Calculated properties

According to DFT-r2SCAN, AgCuFe2Pt6 (space group No. 8) has a formation energy of -0.17 eV/atom.